At the DFT (r2SCAN) level, the (001) face of CaPb₂UO₆ (P2₁/c) (terminated by PbO over O, from the bulk band edges) shows an ionization potential (IP) of 5.6 eV.